## AuAl2 [Fm-3m], freestanding (110) thin film (t = 0.64 nm), 3-monolayer film, J ∥ [1-10], 300 K
DFT (r2SCAN) results
remark: not checked against measurements
ballistic conductance per unit width at E − E_F = -0.2 eV: 6.08 G₀/nm
ballistic conductance per unit width at E − E_F = -0.1 eV: 5.93 G₀/nm
ballistic conductance per unit width at E − E_F = +0.1 eV: 6.29 G₀/nm
ballistic conductance per unit width at E − E_F = +0.2 eV: 6.65 G₀/nm

## PdSi [Pnma], freestanding (010) thin film (t = 1.38 nm), 8-monolayer film, J ∥ [100], 300 K
RPBE on rescaled r²SCAN geometries results
remark: not checked against measurements
ballistic conductance per unit width at E − E_F = -0.2 eV: 7.53 G₀/nm
ballistic conductance per unit width at E − E_F = -0.1 eV: 7.35 G₀/nm
ballistic conductance per unit width at E − E_F = +0.1 eV: 8.75 G₀/nm
ballistic conductance per unit width at E − E_F = +0.2 eV: 8.99 G₀/nm

## Pt2Si [I4/mmm], freestanding (001) thin film (t = 0.4 nm), 3 atomic layers, Si-terminated on both sides, T = 300 K, transport along [110]
DFT (r2SCAN) results
remark: not checked against measurements
ballistic electrical conductance per unit transverse length: 1.53 G₀/nm
conductance per unit cross-section in the ballistic limit: 0.298 ×10¹⁵ S/m²
(G_bal/A)/(G_bal/A)_bulk: 0.553
conductivity relative to bulk at the same constant relaxation time: 0.480

## Pt2Al3 [P-3m1], free-standing 0.21 nm thick (01-12) film, 3 atomic layers, 300 K, current along [2-1-10]
DFT (r2SCAN) results
remark: not checked against measurements
ballistic conductance per unit width at E − E_F = -0.2 eV: 3.37 G₀/nm
ballistic conductance per unit width at E − E_F = -0.1 eV: 3.52 G₀/nm
ballistic conductance per unit width at E − E_F = +0.1 eV: 3.86 G₀/nm
ballistic conductance per unit width at E − E_F = +0.2 eV: 4.10 G₀/nm

## HfSi2 [Cmcm], freestanding (010) thin film (t = 3.89 nm), slab of 26 atomic planes cleaved to leave Si 2.10 Å above the underlying Hf plane on each face, conduction along [001] at 300 K
RPBE on rescaled r²SCAN geometries results
remark: not checked against measurements
ballistic conductance per unit width at E − E_F = -0.2 eV: 19.8 G₀/nm
ballistic conductance per unit width at E − E_F = -0.1 eV: 20.1 G₀/nm
ballistic conductance per unit width at E − E_F = +0.1 eV: 21.9 G₀/nm
ballistic conductance per unit width at E − E_F = +0.2 eV: 24.2 G₀/nm

## Co [P63/mmc], freestanding (10-10) thin film (t = 2.98 nm), 28 atomic planes, top and bottom Co-terminated and truncated 0.71 Å above the next plane, [0001] transport at 300 K
DFT-PBEsol results
remark: not checked against measurements; a lower magnetic state may have been missed
ballistic conductance per unit width at E − E_F = -0.2 eV: 40.4 G₀/nm
ballistic conductance per unit width at E − E_F = -0.1 eV: 41.0 G₀/nm
ballistic conductance per unit width at E − E_F = +0.1 eV: 43.4 G₀/nm
ballistic conductance per unit width at E − E_F = +0.2 eV: 44.1 G₀/nm

## OsAl [Pm-3m], freestanding (111) thin film (t = 1.82 nm), 21 atomic layers, Al-terminated on both sides, T = 300 K, transport along [10-1]
RPBE on rescaled r²SCAN geometries results
remark: not checked against measurements
ballistic conductance per unit width at E − E_F = -0.2 eV: 21.3 G₀/nm
ballistic conductance per unit width at E − E_F = -0.1 eV: 20.1 G₀/nm
ballistic conductance per unit width at E − E_F = +0.1 eV: 19.0 G₀/nm
ballistic conductance per unit width at E − E_F = +0.2 eV: 17.1 G₀/nm